RbNaAgSb [P2₁/m], neutral silver-on-antimony antisite defect, 32-atom cell; HSE; calculated energy gap between occupied and unoccupied states 0.000 eV
ZrTi3Te8, sheet; mBEEF; calculated energy gap between occupied and unoccupied states 0.000 eV